Experimentally, HgS (P3221) has a band gap of 2.0 eV (α (cinnabar, hexagonal)).
Q: What does HSE06+D3(BJ) give for cinnabar (HgS) [P3221]?
A: The calculated largest E_g near the Fermi energy is 2.150 eV and the calculated energy of the lowest unoccupied state relative to the highest occupied state is 2.150 eV.

Task: estimate the r2SCAN result for a Ga_La[0] center in triclinic SrLaGa2 intermetallic [P-1] (periodic cell with 32 atoms).
Answer: electronic DOS in a window of about ±0.4 eV centered on the Fermi energy 0.629 states/eV per atom